DFT results

With DFT (r2SCAN), we obtain for HfTiMn2Ir2Al2 [P-4m2] a hafnium 5d occupation number per atom of 3.2, a centre of gravity of the occupied Hf 5d states with respect to the top of the valence band of -3.16 eV, a titanium 3d occupation number per atom of 2.9, a centre of gravity of the occupied Ti 3d states with respect to the top of the valence band of -2.38 eV, a manganese 3d occupation number per atom of 5.6 and a centre of gravity of the occupied Mn 3d states with respect to the top of the valence band of -3.12 eV. Calculations on La2SbO [P4/nmm, tetragonal] with r2SCAN+rVV10 yield an antimony 5p occupation number per atom of 3.8, a Sb 5p-band center vs. E_F (occupied states) of -2.61 eV, an oxygen 2p occupation number per atom of 4.7 and an O 2p-band center vs. E_F (occupied states) of -5.50 eV. Calculations on Ba2TmInSe5 [Cmc2_1, orthorhombic] with r2SCAN+rVV10 yield a selenium 4p occupation number per atom of 4.9 and a centre of gravity of the occupied Se 4p states with respect to the top of the valence band of -1.63 eV. Calculations on BaSr3Ti4O12 [P4/mmm, tetragonal] with DFT (r2SCAN) yield a barium 5p occupation number per atom of 5.9, a centre of gravity of the occupied Ba 5p states with respect to the top of the valence band of -10.13 eV, a titanium 3d occupation number per atom of 2.0, a centre of gravity of the occupied Ti 3d states with respect to the top of the valence band of -3.30 eV, an oxygen 2p occupation number per atom of 5.1 and a centre of gravity of the occupied O 2p states with respect to the top of the valence band of -2.23 eV. Calculations on Fe3ZnSb12 [R-3, rhombohedral] with DFT (r2SCAN) yield an iron 3d occupation number per atom of 7.0, a Fe 3d-band center vs. E_F (occupied states) of -2.11 eV, a zinc 3d occupation number per atom of 9.9, a Zn 3d-band center vs. E_F (occupied states) of -7.69 eV, an antimony 5s occupation number per atom of 1.7 and a Sb 5s-band center vs. E_F (occupied states) of -9.43 eV. Calculations on K2TlRhF6 [Fm-3m, cubic] with DFT (r2SCAN) yield a potassium 3p occupation number per atom of 6.0, a centre of gravity of the occupied K 3p states with respect to the top of the valence band of -13.32 eV, a thallium 6s occupation number per atom of 1.8, a centre of gravity of the occupied Tl 6s states with respect to the top of the valence band of -2.77 eV, a thallium 6p occupation number per atom of 0.4 and a centre of gravity of the occupied Tl 6p states with respect to the top of the valence band of -4.92 eV. With DFT (r2SCAN), we obtain for YbOsB4 [Pbam, orthorhombic] a boron 2p occupation number per atom of 2.4 and a B 2p-band center vs. E_F (occupied states) of -4.97 eV. With r2SCAN+rVV10, we obtain for CsTl5Bi2 [Immm, orthorhombic] a cesium 5p occupation number per atom of 5.9, a Cs 5p-band center vs. E_F (occupied states) of -9.85 eV, a thallium 6s occupation number per atom of 1.7, a Tl 6s-band center vs. E_F (occupied states) of -5.70 eV, a thallium 6p occupation number per atom of 1.5 and a bismuth 6s occupation number per atom of 1.7.